crystal & symmetry & system & method & remark & result \\
\hline
CsK3ZnSb2 & P63/mmc & - & r2SCAN+rVV10 & - & stiffness matrix element C11 26.6 GPa; stiffness matrix element C12 16.0 GPa; stiffness matrix element C13 2.7 GPa; stiffness matrix element C33 37.8 GPa; stiffness matrix element C44 3.5 GPa \\
Y2CoCrO6 & #14 & - & r2SCAN+U & - & incompressibility 203 GPa \\
Ca2TiO(PO4)2 & #9 & - & r²SCAN & - & elastic shear modulus 42.2 GPa; Young's modulus (Y) 112 GPa; Poisson's ratio ν 0.33; density 3.47 g/cm3; bulk modulus of elasticity 105 GPa; universal anisotropy index (5G_V/GR + KV/KR − 6) 1.9 \\
(NH4)4P4S8·2H2O & Pbam & - & r2SCAN+rVV10 & - & mean net atomic charge of N from Bader analysis -1.17 e; mean net atomic charge of H from Bader analysis 0.51 e; mean net atomic charge of P from Bader analysis 1.17 e; mean net atomic charge of O from Bader analysis -1.23 e; mean net atomic charge of S from Bader analysis -0.97 e \\
La2AgAl7 & #99 & - & r²SCAN & - & ε′(633 nm) -4.0; optical dielectric constant (imaginary part, 633 nm) 29 \\
Nb13Au3 & #38 & - & r²SCAN & - & ρ × λ (worst axis) 15.1 ×10⁻¹⁶ Ω m² \\
C5H9LiO2 & #14 & - & r2SCAN+SOC & - & SOC-induced valence-band spin splitting 0.00 meV; linear-in-k valence-band spin-splitting parameter 0.00 eV Å; spin-orbit-induced spin splitting in the conduction band 0.00 meV; k-linear conduction-band spin-splitting coefficient 0.00 eV Å \\
Ba3ScSb2O9 & #164 & - & r²SCAN & - & Vzz at the Sc nucleus -0.29 ×10²¹ V/m²; asymmetry parameter η of the Sc EFG tensor 0.00; absolute value of the nuclear quadrupole coupling constant of scandium 1.56 MHz; highest zero-field quadrupole resonance frequency of the Sc nuclei 0.334 MHz; Vzz at the Sb nucleus -4.06 ×10²¹ V/m²; asymmetry parameter η of the Sb EFG tensor 0.00 \\
RhIr2Pd & R-3m & 193Ir Mössbauer spectrum & r²SCAN & - & chemical isomer shift of Ir relative to iridium metal 0.30 mm/s \\
Ba4Al3TiO4(PO4)4F4 & #2 & - & HSE & - & calculated minimum direct band gap 0.70 eV \\
CeIr3Si2 & #191 & - & r²SCAN & - & Ce 5d partial density of states at the Fermi level per eV per Ce atom 0.23; Ce 4f partial density of states at the Fermi level per eV per Ce atom 2.02; Ir 5d partial density of states at the Fermi level per eV per Ir atom 0.25; Si 3p partial density of states at the Fermi level per eV per Si atom 0.17 \\
ordered Mn3Ge0.5Si0.5 & #123 & - & r²SCAN & - & calculated VBM–CBM gap 0.0 eV \\
Ag2H2F5 & #12 & - & r²SCAN & - & E_above_hull 46 meV atom⁻¹; cohesive energy Ec 3.05 eV/atom; density 4.34 g/cm3 \\
ZnGa2Al9 & #123 & - & r²SCAN & - & interband imaginary permittivity ε″ at 0.5 eV 210; interband imaginary permittivity ε″ at 0.75 eV 90; interband imaginary permittivity ε″ at 1 eV 33; interband imaginary permittivity ε″ at 1.25 eV 18; interband imaginary permittivity ε″ at 1.5 eV 22; interband imaginary permittivity ε″ at 2 eV 31 \\
Ta4NbSn2 & #166 & - & r²SCAN & - & mean atomic volume 19 A^3/atom \\
BiGaZrO5 & #15 & - & r²SCAN & - & dNN(Ga–O) 1.83 Å; dNN(Zr–O) 2.05 Å; dNN(Bi–O) 2.22 Å \\
La4IrPtAu2 & #10 & - & r²SCAN & metallic, and in good metals electrons carry most of the heat & Pugh ratio (K/G) 2.56; longitudinal wave speed cL 3.22 km s⁻¹; transverse acoustic velocity 1.63 km s⁻¹; average elastic wave velocity vm 1.83 km s⁻¹; Debye temperature (ΘD) 179 K; glass limit of κ_lat 0.39 W/(m K) \\
NaSn2IBr4 & #12 & - & r2SCAN+rVV10 shifted to the HSE06 gap & - & n(589 nm) at 28° from c 2.39; refractive index nb at 589 nm 2.70; n (λ = 589 nm, E at 52° to a) 2.80 \\
NaAmO2(CO3) & P63/mmc & - & r²SCAN & - & calculated minimum direct band gap 0.32 eV; calculated Eg (with SOC) 0.11 eV \\
Pt2PdGe & #69 & - & r²SCAN & - & 5d-projected electron count per Pt site in the occupied bands 9.0; EF-referenced center of mass of the occupied Pt 5d partial DOS -3.44 eV; 4d-projected electron count per Pd site in the occupied bands 9.3; EF-referenced center of mass of the occupied Pd 4d partial DOS -3.33 eV; 4s-projected electron count per Ge site in the occupied bands 1.5; EF-referenced center of mass of the occupied Ge 4s partial DOS -9.45 eV \\
Ni3Rh2Ga8 & #65 & - & r²SCAN & - & 4p-projected electron count per Ga site in the occupied bands 2.1; EF-referenced center of mass of the occupied Ga 4p partial DOS -4.13 eV \\
NiCu4Al5 & C2/m & - & r²SCAN & - & unscreened plasma frequency 6.55 eV; rms electron group velocity at EF 9.73 ×10⁵ m/s; electrical resistivity times electron MFP 11.5 ×10⁻¹⁶ Ω m²; lowest Drude plasma frequency 5.58 eV; maximum Drude plasma frequency 7.42 eV; resistivity × MFP along the best axis 9.41 ×10⁻¹⁶ Ω m² \\
V4CrFe & #123 & - & r²SCAN & - & CIELAB lightness L* 80; CIELAB red-green coordinate a* -1; CIELAB yellow-blue coordinate b* 1; C* value in CIELAB color space 1 \\
La2Mn3Sb3O14 & C2/m & - & r2SCAN+U & - & total spin magnetic moment with spin-orbit coupling 4.00 μB per formula unit \\
AgRhTeO6 & #163 & - & r²SCAN & - & elastic shear modulus 24.1 GPa; Young's modulus (Y) 66.5 GPa; Poisson's ratio ν 0.38; density 6.50 g/cm3; bulk modulus of elasticity 75.7 GPa; universal anisotropy index (5G_V/GR + KV/KR − 6) 13 \\
CaCuF6 & C2/m & - & r2SCAN shifted to the HSE06 gap & - & refractive index nb at 589 nm 2.16; n (λ = 589 nm, E at 22° to a) 2.18; n(589 nm) at 44° from c 2.58 \\
MnTi5Te10 & #2 & - & r2SCAN+rVV10 & - & unscreened plasma frequency 2.04 eV; rms electron group velocity at EF 2.87 ×10⁵ m/s; electrical resistivity times electron MFP 38.6 ×10⁻¹⁶ Ω m²; lowest Drude plasma frequency 0.99 eV; maximum Drude plasma frequency 2.41 eV; resistivity × MFP along the best axis 28.4 ×10⁻¹⁶ Ω m² \\
Na3Cd2IrO6 & #12 & - & r²SCAN & - & avg. Bader vol. (Na) 8.0 Å³; avg. Bader vol. (Cd) 14.7 Å³; avg. Bader vol. (Ir) 11.5 Å³; avg. Bader vol. (O) 13.8 Å³ \\
As2Se & #164 & - & r2SCAN+rVV10 & - & mean atomic volume 23 A^3/atom \\
KAgHfS3 & P21/m & - & r²SCAN & - & electron band mass 0.88 mₑ \\
La4Y3In4 & #71 & - & r²SCAN & - & ε′(633 nm) -3.3; optical dielectric constant (imaginary part, 633 nm) 20 \\
TiVTc2 & Fm-3m & - & r²SCAN & - & unscreened plasma frequency 6.70 eV; rms electron group velocity at EF 5.83 ×10⁵ m/s; electrical resistivity times electron MFP 6.83 ×10⁻¹⁶ Ω m² \\